First-principles data

Within PBEsol + Boltzmann transport with a constant relaxation time, Lu₅Si₃C (P6₃/mcm, No. 193) (r2SCAN-relaxed structure) (remark: the same calculation in r2SCAN missed its lab check on Hall coefficients for a constant mean free path; a component's sign depends on the scattering that is assumed; so anisotropic that a polycrystal's value can lie far from the mean) is found to have an ordinary Hall effect (OHE) coefficient in a weak a-axis magnetic field at 295 K (negative for electrons) of 5.46 ×10⁻¹⁰ m³/C, an ordinary part of the weak-field Hall coefficient at 295 K for H//c (RH < 0 if electron-like) of -9.11 ×10⁻¹⁰ m³/C and a direction-averaged ordinary low-field Hall coefficient RH at 295 K (negative for electrons) of 0.600 ×10⁻¹⁰ m³/C.
YRhIn (P-62m, No. 189) (r2SCAN-relaxed structure) was studied in HSE06 + Boltzmann transport with a constant mean free path (remark: the same calculation in r2SCAN missed its lab check; so anisotropic that a polycrystal's value can lie far from the mean), where its ordinary Hall effect (OHE) coefficient in a weak a-axis magnetic field at 295 K (negative for electrons) equals -1.69 ×10⁻¹⁰ m³/C, its ordinary part of the weak-field Hall coefficient at 295 K for H//c (RH < 0 if electron-like) equals -1.80 ×10⁻¹⁰ m³/C and its direction-averaged ordinary low-field Hall coefficient RH at 295 K (negative for electrons) equals -1.72 ×10⁻¹⁰ m³/C.
W₅Si₃ (I4/mcm, No. 140) (r2SCAN-relaxed structure) was studied in HSE06 + Boltzmann transport with a constant relaxation time (remark: the same calculation in r2SCAN missed its lab check on Hall coefficients for a constant mean free path; a component's sign depends on the scattering that is assumed), where its ordinary Hall effect (OHE) coefficient in a weak a-axis magnetic field at 295 K (negative for electrons) equals -2.06 ×10⁻¹⁰ m³/C, its ordinary part of the weak-field Hall coefficient at 295 K for H//c (RH < 0 if electron-like) equals 2.00 ×10⁻¹⁰ m³/C and its direction-averaged ordinary low-field Hall coefficient RH at 295 K (negative for electrons) equals -0.708 ×10⁻¹⁰ m³/C.
HfCoP (Pnma, No. 62) (structure optimized with r2SCAN, axes chosen so that c > a > b) was studied in HSE06 + Boltzmann transport with a constant mean free path (remark: the same calculation in r2SCAN missed its lab check; its Fermi surface is small, so slight doping could change this greatly), where its ordinary Hall effect (OHE) coefficient in a weak a-axis magnetic field at 295 K (negative for electrons) equals -316 ×10⁻¹⁰ m³/C, its ordinary Hall coefficient R0 at 295 K in a weak field parallel to b (negative for electron-like carriers) equals 27.7 ×10⁻¹⁰ m³/C, its ordinary part of the weak-field Hall coefficient at 295 K for H//c (RH < 0 if electron-like) equals 176 ×10⁻¹⁰ m³/C and its direction-averaged ordinary low-field Hall coefficient RH at 295 K (negative for electrons) equals -37.6 ×10⁻¹⁰ m³/C.
L12 Pt3Zn (Pm-3m) (r2SCAN structure) was studied in r2SCAN+SOC + Boltzmann transport with a constant relaxation time (remark: the same calculation in r2SCAN missed its lab check on Hall coefficients for a constant mean free path), where its low-field Hall coefficient R0 at T = 295 K equals 0.601 ×10⁻¹⁰ m³/C.
NbNi3 (Pmmn) (r2SCAN structure, axes a < c < b) was studied in HSE06 + Boltzmann transport with a constant relaxation time (remark: the same calculation in r2SCAN missed its lab check on Hall coefficients for a constant mean free path; a component's sign depends on the scattering that is assumed; so anisotropic that a polycrystal's value can lie far from the mean), where its ordinary Hall effect (OHE) coefficient in a weak a-axis magnetic field at 295 K (negative for electrons) equals 6.23 ×10⁻¹⁰ m³/C, its ordinary Hall coefficient R0 at 295 K in a weak field parallel to b (negative for electron-like carriers) equals 3.45 ×10⁻¹⁰ m³/C, its ordinary part of the weak-field Hall coefficient at 295 K for H//c (RH < 0 if electron-like) equals 2.02 ×10⁻¹⁰ m³/C and its direction-averaged ordinary low-field Hall coefficient RH at 295 K (negative for electrons) equals 3.90 ×10⁻¹⁰ m³/C.
beta-brass (CuZn) (Pm-3m, No. 221) (r2SCAN-relaxed structure) was studied in r2SCAN + Boltzmann transport with a constant mean free path (remark: this method missed its lab check), where its low-field Hall coefficient R0 at T = 295 K equals 0.447 ×10⁻¹⁰ m³/C.
Within HSE06 + Boltzmann transport with a constant mean free path, CaSn (Cmcm) (r2SCAN structure, axes c < a < b) (remark: the same calculation in r2SCAN missed its lab check; a component's sign depends on the scattering that is assumed) is found to have an ordinary Hall effect (OHE) coefficient in a weak a-axis magnetic field at 295 K (negative for electrons) of -18.7 ×10⁻¹⁰ m³/C, an ordinary Hall coefficient R0 at 295 K in a weak field parallel to b (negative for electron-like carriers) of 0.316 ×10⁻¹⁰ m³/C, an ordinary part of the weak-field Hall coefficient at 295 K for H//c (RH < 0 if electron-like) of -4.21 ×10⁻¹⁰ m³/C and a direction-averaged ordinary low-field Hall coefficient RH at 295 K (negative for electrons) of -7.53 ×10⁻¹⁰ m³/C.
Within HSE06 + Boltzmann transport with a constant mean free path, bcc Nb (r2SCAN-relaxed structure) (remark: the same calculation in r2SCAN missed its lab check) is found to have a low-field Hall coefficient R0 at T = 295 K of 0.945 ×10⁻¹⁰ m³/C.
Within PBEsol + Boltzmann transport with a constant mean free path, LaCuSi (P6₃/mmc, No. 194) (r2SCAN-relaxed structure) (remark: the same calculation in r2SCAN missed its lab check; the mean Hall coefficient's sign depends on the scattering that is assumed; so anisotropic that a polycrystal's value can lie far from the mean) is found to have an ordinary Hall effect (OHE) coefficient in a weak a-axis magnetic field at 295 K (negative for electrons) of -10.2 ×10⁻¹⁰ m³/C, an ordinary part of the weak-field Hall coefficient at 295 K for H//c (RH < 0 if electron-like) of -3.69 ×10⁻¹⁰ m³/C and a direction-averaged ordinary low-field Hall coefficient RH at 295 K (negative for electrons) of -8.05 ×10⁻¹⁰ m³/C.
Within LAK + Boltzmann transport with a constant mean free path, naldrettite (Pd₂Sb) (relaxed using the r2SCAN functional, a the shortest axis and b the longest) (remark: the same calculation in r2SCAN missed its lab check; a component's sign depends on the scattering that is assumed) is found to have an ordinary Hall effect (OHE) coefficient in a weak a-axis magnetic field at 295 K (negative for electrons) of -12.5 ×10⁻¹⁰ m³/C, an ordinary Hall coefficient R0 at 295 K in a weak field parallel to b (negative for electron-like carriers) of 5.93 ×10⁻¹⁰ m³/C, an ordinary part of the weak-field Hall coefficient at 295 K for H//c (RH < 0 if electron-like) of 1.07 ×10⁻¹⁰ m³/C and a direction-averaged ordinary low-field Hall coefficient RH at 295 K (negative for electrons) of -1.82 ×10⁻¹⁰ m³/C.
K₃Hg₁₁ (Immm, No. 71) (r2SCAN-relaxed structure, a < b < c) was studied in LAK + Boltzmann transport with a constant relaxation time (remark: the same calculation in r2SCAN missed its lab check on Hall coefficients for a constant mean free path; the mean Hall coefficient's sign depends on the scattering that is assumed), where its ordinary Hall effect (OHE) coefficient in a weak a-axis magnetic field at 295 K (negative for electrons) equals -12.1 ×10⁻¹⁰ m³/C, its ordinary Hall coefficient R0 at 295 K in a weak field parallel to b (negative for electron-like carriers) equals -2.76 ×10⁻¹⁰ m³/C, its ordinary part of the weak-field Hall coefficient at 295 K for H//c (RH < 0 if electron-like) equals -8.69 ×10⁻¹⁰ m³/C and its direction-averaged ordinary low-field Hall coefficient RH at 295 K (negative for electrons) equals -7.84 ×10⁻¹⁰ m³/C.
Within r2SCAN+SOC + Boltzmann transport with a constant relaxation time, C15 ZrMo₂ (r2SCAN-relaxed structure) (remark: the same calculation in r2SCAN missed its lab check on Hall coefficients for a constant mean free path) is found to have a low-field Hall coefficient R0 at T = 295 K of 1.14 ×10⁻¹⁰ m³/C.
Within r2SCAN+SOC + Boltzmann transport with a constant relaxation time, BaZn2Sn2 (P4/nmm) (r2SCAN structure) (remark: the same calculation in r2SCAN missed its lab check on Hall coefficients for a constant mean free path; may not be converged; so anisotropic that a polycrystal's value can lie far from the mean) is found to have an ordinary Hall effect (OHE) coefficient in a weak a-axis magnetic field at 295 K (negative for electrons) of -0.109 ×10⁻¹⁰ m³/C, an ordinary part of the weak-field Hall coefficient at 295 K for H//c (RH < 0 if electron-like) of 1.01 ×10⁻¹⁰ m³/C and a direction-averaged ordinary low-field Hall coefficient RH at 295 K (negative for electrons) of 0.264 ×10⁻¹⁰ m³/C.
LiLaGe2 (Pnma) (r2SCAN structure, axes b < a < c) was studied in r2SCAN + Boltzmann transport with a constant mean free path (remark: this method missed its lab check; the bands' parts of the mean Hall coefficient nearly cancel, so unequal scattering could change even its sign; so anisotropic that a polycrystal's value can lie far from the mean), where its ordinary Hall effect (OHE) coefficient in a weak a-axis magnetic field at 295 K (negative for electrons) equals -0.066 ×10⁻¹⁰ m³/C, its ordinary Hall coefficient R0 at 295 K in a weak field parallel to b (negative for electron-like carriers) equals -7.24 ×10⁻¹⁰ m³/C, its ordinary part of the weak-field Hall coefficient at 295 K for H//c (RH < 0 if electron-like) equals 3.08 ×10⁻¹⁰ m³/C and its direction-averaged ordinary low-field Hall coefficient RH at 295 K (negative for electrons) equals -1.41 ×10⁻¹⁰ m³/C.
La₂Ni₂Zn (Immm, No. 71) (r2SCAN-relaxed structure, a < b < c) was studied in r2SCAN+SOC + Boltzmann transport with a constant relaxation time (remark: the same calculation in r2SCAN missed its lab check on Hall coefficients for a constant mean free path; a component's sign depends on the scattering that is assumed), where its ordinary Hall effect (OHE) coefficient in a weak a-axis magnetic field at 295 K (negative for electrons) equals 3.13 ×10⁻¹⁰ m³/C, its ordinary Hall coefficient R0 at 295 K in a weak field parallel to b (negative for electron-like carriers) equals 4.85 ×10⁻¹⁰ m³/C, its ordinary part of the weak-field Hall coefficient at 295 K for H//c (RH < 0 if electron-like) equals 4.53 ×10⁻¹⁰ m³/C and its direction-averaged ordinary low-field Hall coefficient RH at 295 K (negative for electrons) equals 4.17 ×10⁻¹⁰ m³/C.